Calculated properties

Within transition-state theory on r2SCAN+rVV10 (no better than guessing on published processes), the initial uptake of tricarbonyl(cycloheptatriene)molybdenum after the inhibitor (dimethylamino)trimethylsilane (100 Pa; a layer with a one-molecule gap in each cell wherever it stays) on bare Mo(110) versus amorphous Si3N4 with 4.3 NH2 and 4.3 NH per nm² (precursor at 10 Pa) (remark: this method missed its lab check on sticking probabilities; first steps on ideal surfaces, not a film's selectivity; one patch of a glass that a learned potential made; the slab has a lower form; this approach missed its lab check on selectivity; uptake on Mo(110) may be too high) is found to have a decadic logarithm of the uptake rate ratio r(Mo(110))/r(Si3N4) at 150 °C of 13.5, a decadic logarithm of the uptake rate ratio r(Mo(110))/r(Si3N4) at 250 °C of 12.0 and a decadic logarithm of the uptake rate ratio r(Mo(110))/r(Si3N4) at 350 °C of 11.0.